DFT results

| Compound | Case | Method | Remark | Stable charge with the Fermi level at the VBM of monoclinic HfO2 [e] | Stable charge with the Fermi level at the CBM of monoclinic HfO2 [e] |
|---|---|---|---|---|---|
| O vacancy near the interface between monoclinic HfO$_{2}$(001) and amorphous SiO$_{2}$, HfO$_{2}$ on top | 0.6 Å from interface 2 in a-SiO$_{2}$, coordinated by 1 Hf and 1 Si | DFT-r2SCAN | one site in one model; shallow levels aren't counted | 2 | -1 |